formula; space group; method; result
CoCu₇; Fmmm, #69; LDA; "density of states N(E) averaged over approximately E_F ± 0.4 eV 0.645 states/eV per atom; maximum local spin moment 1.249 Bohr magnetons"
Sc₉HfZr₂; Immm, #71; vdW-DF-C09; density of states N(E) averaged over approximately E_F ± 0.4 eV 1.561 states/eV per atom